Computed values

YSc2Rh3 (P4/mmm) | r2SCAN meta-GGA | EFG tensor eigenvalue V$_{zz}$ for Y: -3.53 ×10²¹ V/m² | EFG asymmetry parameter η at the Y site: 0.00 | EFG tensor eigenvalue V$_{zz}$ for Sc: -0.17 ×10²¹ V/m² | EFG asymmetry parameter η at the Sc site: 0.00 | Sc quadrupolar coupling constant C$_{Q}$ (absolute value): 0.918 MHz | highest Sc NQR frequency: 0.197 MHz
C11H11FN2OS (P-1) | r2SCAN+rVV10 | minimum carbon–sulfur bond distance d$_{min}$: 1.69 angstrom
orthorhombic Sn$_{3}$O$_{2}$F$_{2}$ (Pnma, no. 62) | r2SCAN+rVV10 | EFG tensor eigenvalue V$_{zz}$ for O: -1.62 ×10²¹ V/m² | EFG asymmetry parameter η at the O site: 0.67 | O quadrupolar coupling constant C$_{Q}$ (absolute value): 1.00 MHz | highest O NQR frequency: 0.279 MHz
rhombohedral Zn$_{3}$IrCa$_{2}$ (R-3m, no. 166) | r2SCAN meta-GGA | unscreened Drude plasma frequency ħω_p: 4.44 eV | lowest principal unscreened plasma frequency: 4.29 eV | lowest plasmon energy: 11.98 eV | quasi-static Q$_{LSPR}$ (−ε$_{1}$/ε$_{2}$) at 633 nm: 0.58 | α$_{s}$ (opaque sample): 37 % | VLT (10 nm film): 32 %
Sc6Si2SeS3 (C2/m) | r2SCAN meta-GGA | per-atom electron population of the occupied Sc(3d) states: 1.9 | barycentre of the filled part of the Sc 3d band referenced to the Fermi energy: -3.04 eV | per-atom electron population of the occupied Si(3p) states: 3.3 | barycentre of the filled part of the Si 3p band referenced to the Fermi energy: -2.07 eV | per-atom electron population of the occupied Se(4p) states: 4.7 | barycentre of the filled part of the Se 4p band referenced to the Fermi energy: -4.80 eV
orthorhombic ZnRu$_{2}$Si (Cmcm, no. 63) | r2SCAN meta-GGA (remark: metallic, and in good metals electrons carry most of the heat) | ratio of bulk to shear moduli (K/G): 2.59 | longitudinal sound velocity: 5.89 km/s | v$_{t}$: 2.98 km/s | average acoustic velocity: 3.34 km/s | θ$_{Debye}$: 418 K | glass limit of κ$_{lat}$: 1.2 W/(m·K)
triclinic C$_{16}$H$_{20}$N$_{2}$O$_{8}$ (P-1, no. 2) | r2SCAN+rVV10 | per-atom electron population of the occupied C(2p) states: 2.6 | mean energy of the filled carbon 2p states measured from the valence band edge: -5.70 eV | per-atom electron population of the occupied H(1s) states: 0.5 | mean energy of the filled hydrogen 1s states measured from the valence band edge: -6.73 eV | per-atom electron population of the occupied O(2p) states: 4.6 | mean energy of the filled oxygen 2p states measured from the valence band edge: -5.34 eV
monoclinic BaMo$_{2}$O$_{14}$P$_{3}$ (Cc, no. 9) | r2SCAN+U shifted to the HSE06 gap | refractive index extrapolated to infinite wavelength: 1.98 | high-frequency relative permittivity: 3.90 | 589 nm refractive index: 2.56 | static electronic birefringence: 0.232 | optical birefringence at 589 nm: 1.061 | direct absorption onset at α = 1 μm⁻¹: 2.03 eV
trigonal TiPbTeO$_{6}$ (P-31c, no. 163) | r2SCAN meta-GGA | convex hull distance ΔE$_{hull}$: 0.0 meV per atom | cohesive energy: 4.91 eV/atom | crystal density: 6.27 g/cc | formation energy per atom including spin-orbit coupling: -1.879 eV/atom
tetragonal GaCuGeTe$_{4}$ (I-4, no. 82) | r2SCAN+rVV10 | compression modulus: 40 GPa
Ba3Ag3Zn (C2/m) | r2SCAN meta-GGA | per-atom electron population of the occupied Ba(5p) states: 6.0 | barycentre of the filled part of the Ba 5p band referenced to the Fermi energy: -14.35 eV | per-atom electron population of the occupied Ag(4d) states: 9.9 | barycentre of the filled part of the Ag 4d band referenced to the Fermi energy: -4.97 eV | per-atom electron population of the occupied Zn(3d) states: 10 | barycentre of the filled part of the Zn 3d band referenced to the Fermi energy: -7.52 eV
orthorhombic Ti$_{3}$As$_{2}$ (Pnma, no. 62) | r2SCAN meta-GGA | minimum titanium–arsenic bond distance d$_{min}$: 2.54 angstrom